{"formula": "4H-SiC", "case": "pair made of a Sc-on-Si substitution and a P-on-C substitution (Sc_Si–P_C), 4H polytype, charge +1, spin 1/2, on the quasi-cubic site of C and the quasi-cubic site of Si, about Cs symmetry, nucleus: Si with 4 C at 1.87 to 1.89 Å, 4.48 Å from the atom with the most spin, mean of 2 alike", "xc": "r²SCAN on HSE06 geometries", "spin density integrated over the atom's Voronoi cell [electrons]": 0.011}
{"formula": "hafnium oxide HfO2", "sg": "Pca21", "case": "pair made of H at an interstitial site and a Sc-on-Hf substitution (H_i–Sc_Hf), charge -1, spin 1/2, about C1 symmetry, nucleus: Hf with 7 O at 2.04 to 2.26 Å, 2.6 Å from the atom with the most spin", "xc": "r²SCAN on HSE06 geometries", "remark": "this charge is never the stable one; the electron may be partly the host's own", "spin density integrated over the atom's Voronoi cell [electrons]": 0.185}
{"formula": "hafnium zirconium oxide HfZrO4", "sg": "Pc", "case": "pair made of an Y-on-Hf substitution and a Ti-on-Hf substitution (Y_Hf–Ti_Hf), polar orthorhombic phase, Hf and Zr in alternate (001) planes, charge 0, spin 1/2, about C1 symmetry, nucleus: Ti with 7 O at 1.87 to 2.35 Å, part of the defect, 2.14 Å from the atom with the most spin", "xc": "r²SCAN on HSE06 geometries", "remark": "a lower, rearranged state exists", "spin density integrated over the atom's Voronoi cell [electrons]": -0.033}
{"formula": "diamond cubic Si", "sg": "Fd-3m", "case": "pair made of Li at an interstitial site and substitutional Au (Li_i–Au_Si), charge 0, spin 1, about C3v symmetry, nucleus: Si with 3 Si at 2.35 to 2.36 Å, 1 Au at 2.45 Å and 1 Li at 2.70 Å, 2.45 Å from the atom with the most spin, mean of 3 alike", "xc": "DFT-HSE06", "remark": "the ground state is unsure", "spin density integrated over the atom's Voronoi cell [electrons]": 0.246, "s-orbital spin population in the atom's PAW sphere [electrons]": 0.014, "p-projected spin magnetization within the atom's PAW sphere [electrons]": 0.092, "d-projected spin magnetization within the atom's PAW sphere [electrons]": 0.003}